Calculated properties

[r2SCAN+rVV10] m-HfO2 (P21/c), polar-phase (001) in-plane lattice, ε_∥ = -3%, this phase in its lowest-energy epitaxial orientation: mean Bader charge of Hf = 2.71 e, mean Bader charge of O = -1.35 e
[r2SCAN+rVV10] polar o-phase of Hf0.5Zr0.5O2 (Pca2₁), (011) film, ε_xx = ε_yy = -3%, single SQS cell (Hf16Zr16O64): mean Bader charge of Hf = 2.72 e, mean Bader charge of Zr = 2.69 e, mean Bader charge of O = -1.35 e